compound & symmetry & method & calculated bandgap [eV] \\
\hline
trigonal Bi4GeSe7 & No. 164 & HSE06 & 0.90 \\